With r²SCAN+rVV10//rev-vdW-DF2, we obtain for the reaction CH2C(C)C(C)CHO* + O* → CH2C(C)C(C)CO* + OH* on Ru(0001) (remark: not checked against measurements) a ΔE of reaction with adsorbates at infinite separation of 0.97 eV.

Calculations on interstitial H in cubic yttria (Ia-3) (charge 0, spin 1/2, about C3 symmetry, nucleus: Y with 6 O at 2.25 to 2.33 Å, 4.43 Å from the atom with the most spin, mean of 3 alike) with r²SCAN on HSE06 geometries (remark: this charge is never the stable one) yield a ∫(ρ↑ − ρ↓) dV over the atom's Voronoi cell of 0.001 electrons.

With ωB97M-V//ωB97X-D3(BJ), we obtain for gaseous IrH(PF3)2 (name: hydridobis(trifluorophosphine)iridium) an Ir 5d component of the MO hosting the attached electron after geometry relaxation of the anion of 30 %, an Ir 6s component of the MO hosting the attached electron after geometry relaxation of the anion of 16 %, a P 3p component of the MO hosting the attached electron after geometry relaxation of the anion of 15 %, a P 3s component of the MO hosting the attached electron after geometry relaxation of the anion of 15 %, a F 2p component of the MO hosting the attached electron after geometry relaxation of the anion of 6 % and a H 1s component of the MO hosting the attached electron after geometry relaxation of the anion of 5 %.

With r²SCAN+rVV10, we obtain for the reaction SiH4(g) → SiH3* + H* (dissociative adsorption) at the two atoms of the upper terrace's last dimer (bare Si and bare Si) on otherwise H-covered Si(001)-2×1 with rebonded SB steps (4.73 nm² cell) a transition-state interatomic distance of the Si–Si bond made in the reaction of 2.93 Å, a d(H–Si) at the TS (bond formed) of 1.64 Å, a R(Si-H) in the transition-state geometry, bond broken of 1.66 Å and a lower bound on the imaginary mode frequency at the first-order saddle point of 150 cm-1.

With r²SCAN ΔSCF on r²SCAN+rVV10 geometries, we obtain for an N atom (bonded to 2 C and Hf, and to Ga of the surface) of intact adsorbed Hf(NMe2)4 on amorphous InGaZnO4 bearing 6.9 OH groups per square nanometer (0.86 nm⁻² coverage) (remark: not checked against measurements; one small patch, and a learned potential made the glass; the surface is metastable, as it has a lower form) a N 1s binding energy shift relative to N bonded to 2 C and one Hf in gas-phase TDMAH of 0.44 eV, an initial-state contribution to ΔCEBE(N 1s) w.r.t. N bonded to 2 C and Hf in an isolated Hf(NMe2)4 molecule of 1.36 eV and a ΔBE_final-state(N 1s) vs. N bonded to 2 C and Hf in Hf(NMe2)4(g) of -0.92 eV.

With r2SCAN, we obtain for magnesium-doped HfO2 in the polar Pca2_1 phase, Mg on 3.12% of cation sites with compensating V_O on 1.56% of O sites (film orientation (001), +1% biaxial strain, Hf31MgO63 simulation cell, one quasi-random structure) (remark: not checked against measurements) an a of 5.291 Å, a b-axis lattice parameter of 5.078 Å and a c lattice parameter of 5.042 Å.

With r²SCAN+rVV10, we obtain for one Pd atom on free-standing pristine monolayer GaS (where it lands) (remark: this method missed its lab check) a vertical distance from the sheet midplane of 3.49 Å.

With RPA@PBEsol//r²SCAN+rVV10, we obtain for HCl on the (101) surface of α-cristobalite SiO2 carrying 4.9 NH2 groups per nm² (molecular adsorbate, areal density 0.61 nm⁻²) (remark: not checked against measurements; the surface is metastable, as it has a lower form; at best metastable, as a reacted form is lower in r2SCAN+rVV10) an adsorbate binding energy E_b (more negative = stronger binding) of -0.30 eV.

With ωB97M-V//ωB97X-D3(BJ), we obtain for electron ionization of gaseous RuI2(CO)4 with neutral loss of RuI2(CO)3 to leave CO⁺ and 2 free electrons (remark: not checked against measurements) a thermochemical reaction threshold ΔE(0 K) of 15.51 eV.

Calculations on dicobalt hexacarbonyl tert-butylacetylene adsorbed on bare Mo(110) (coverage 0.65 per nm², intact) with vdW-DF2 (remark: the same calculation in r2SCAN+rVV10 missed its lab check; partly dissociated, with a bond stretched by over 18%) yield an adsorbate binding energy E_b (more negative = stronger binding) of -4.39 eV.

With r²SCAN+rVV10, we obtain for GaN(10-10) (initially clean) + 1.0 HF(ads) per nm² (cell area 0.99 nm²) (remark: from a provisional projection) a ⟨ICOHP⟩ of H–N bonds, added H bound to 1 N of -8.65 eV and a mean BO(H–N) by ICOBI, added H bonded to 1 N of 0.86.

Calculations on the Al_Ti antisite 4.0 Å below the Al-terminated Al3Ti(110) surface with BEEF-vdW on rescaled rev-vdW-DF2 geometries (remark: the same calculation in rev-vdW-DF2 missed its lab check on pure metals) yield a substitutional energy of Al at the Ti site (μ_Al and μ_Ti from the pure solids) of 1.69 eV.

With LAK on r²SCAN geometries, we obtain for an O atom (neighbours Ga at 1.86 Å (which has 5 O), Zn at 1.91 Å (4 O), Zn at 1.94 Å (4 O); 2.46 Å from the defect) at interstitial H (charge 0; as H on metal; nearest metals Zn at 1.8 Å, Zn at 1.8 Å, Zn at 2.0 Å, Zn at 2.6 Å and Ga at 2.8 Å) in amorphous GaZnO_x (Ga/Zn = 1/2) (remark: a learned potential made the glass; the structure isn't a minimum in HSE06; this form is never the stable one in HSE06) a ¹⁷O Fermi contact term of -12.7 MHz, a smallest-magnitude ¹⁷O A-tensor principal component of 0.2 MHz, a ¹⁷O hyperfine tensor eigenvalue of second-largest magnitude of 0.3 MHz and a largest-magnitude principal component of the oxygen-17 hyperfine interaction of -38.6 MHz.

Calculations on the AlCl⁻ + SiH3O channel of dissociative attachment to AlCl(OSiH3) in the gas phase with CCSD(T)//ωB97X-D3(BJ) (remark: not checked against measurements) yield a thermochemical reaction threshold ΔE(0 K) of 3.60 eV.

With ωB97M-V//ωB97X-D3(BJ), we obtain for gaseous Fe(CO)4(NH3) (name: amminetetracarbonyliron) (remark: not checked against measurements; far from the other functionals; the double hybrid and the other functionals disagree) an IE_ad of 6.40 eV.

Calculations on one Kr atom in a-SiO2 with OH:Si = 1:6 (Si36O75H6 cell) (at one supercell's bottleneck, ringed by 7 Si and 7 O atoms and centred 2.16 Å from the nearest atom of the empty host, with a closest Kr–O contact of 2.75 Å) with r²SCAN+rVV10 (remark: not checked against measurements; the glass is a bond-switching model) yield an activation energy for permeation, from the gas phase to the top of the easiest path through the glass of 1.34 eV, an energy barrier for diffusion along the easiest path through the glass (highest point minus lowest-energy site) of 1.67 eV and a ΔZPE (permeation barrier) of 0.02 eV.

With transition-state theory on r²SCAN+rVV10, we obtain for the reaction [C5H7O2]* + Hf(NMe2)4 → NMe2* + [C5H7O2]Hf(NMe2)3* (Hf(NMe2)4 = tetrakis(dimethylamido)hafnium) at a full inhibitor layer of acetylacetone (enol) (bound by Hacac + OH* → C5H7O2* + H2O; 3.1 per nm²), less one molecule per cell, on amorphous Ta2O5 surface bearing 4.7 OH groups per nm² (1.27 nm² surface unit cell, gas-phase pressure of 10 Pa) (remark: not checked against measurements; from a constrained structure, not a true saddle; one patch of a glass that a learned potential made; other bonds change too; the product can fall back, so it assumes a further step that takes 1 s; the slab has a lower form; with estimated vibrations) a log10 of the site-normalised net rate (s⁻¹) at 150 °C, parallel reactions not considered of 1.2, a log10 of the site-normalised net rate (s⁻¹) at 250 °C, parallel reactions not considered of -2.3 and a log10 of the site-normalised net rate (s⁻¹) at 350 °C, parallel reactions not considered of -5.1.

With r²SCAN+rVV10, we obtain for Y-substituted wurtzite Zn0.67Mg0.33O (cation-site fraction 12.5%) with compensating cation vacancies (cation-site fraction 6.25%) (single-domain, fully relaxed Zn23Mg16Y6O48 supercell, one special quasi-random structure) a clamped-ion piezoelectric constant e33 of -0.33 C/m², an internal-relaxation part of the piezoelectric stress coefficient e33 of 1.91 C/m² and a clamped-ion elastic constant C33 of 255 GPa.

With rev-vdW-DF2, we obtain for TiI_ad → Ti_ad + I_ad on Ti5Si3 (0001) (Si/Ti termination) (remark: this method puts whole depositions too far uphill; the program warned about an electronic state) a ΔE of reaction with adsorbates at infinite separation of -0.40 eV.

With HSE06, we obtain for Fe on the In site in bixbyite indium(III) oxide (Ia-3) (charge 0, spin 5/2, on the In site with 6 O at a mean 2.19 Å, about C2 symmetry, nucleus: O with 1 Fe at 2.09 Å and 3 In at 2.16 to 2.24 Å, 2.09 Å from the atom with the most spin, mean of 2 alike) a p-orbital spin population in the atom's PAW sphere of 0.083 electrons.

Calculations on NH2O⁻ attack on a GeH2(SiH3)-SiH3 cluster representing SiGe with Ge–Si bond rupture in aqueous medium (direct mechanism with no adduct intermediate, 3 additional explicit waters, etchant concentration 1 mol/L) with r²SCAN-D4/SMD//B3LYP-D4 (remark: this method missed its lab check) yield a free energy of the pre-reaction complex with respect to the isolated reactants at 25 °C of 29.7 kJ mol⁻¹, a G(intermediate) − G(separated reactants) at 25 °C (bond broken, new group on the center) of 114.0 kJ mol⁻¹, a free energy of the second transition state (Ge–O bond formation and hydrogen transfer) with respect to the isolated reactants at 25 °C of 123.4 kJ mol⁻¹ and a Gibbs free energy of the product complex relative to the separated reactants at 25 °C of 32.3 kJ mol⁻¹.

Calculations on a C atom (bonded to 3 H and N; one of 2 alike) of intact adsorbed 1,3-dimethylimidazol-2-ylidene on W(110) (clean surface) (0.88 nm⁻² coverage) with r²SCAN ΔSCF on r²SCAN+rVV10 geometries (remark: its lab check passed, but had no case like this) yield a BE(C 1s) relative to the Fermi edge with single-line experimental calibration of 286.09 eV.

Calculations on a single O vacancy in the near-interface region of an amorphous Al2O3/(-201)-oriented β-Ga2O3 structure (1.1 Å into the β-Ga2O3 from interface 1, total charge +2, reaction: H in the O vacancy + H on a nearby anion → the vacancy + H2) with HSE06 + transition-state theory with a kT/h prefactor (remark: one path at one site in one model; not checked against measurements) yield a log10 k_r (s⁻¹, ZPE-corrected, T = 125 °C) of 10.5 and a log10 k_r (s⁻¹, ZPE-corrected, T = 400 °C) of 11.7.

With scalar-relativistic LDA, we obtain for a single gas-phase pair of neutral Rb and In atoms (lowest-energy state found, with respect to the isolated atoms) (remark: not checked against measurements) an E_int at R = 2.2 Å of 2.480 eV, an E_int at R = 2.4 Å of 1.011 eV, an E_int at R = 2.6 Å of 0.253 eV, an E_int at R = 2.8 Å of -0.190 eV and an E_int at R = 3 Å of -0.526 eV.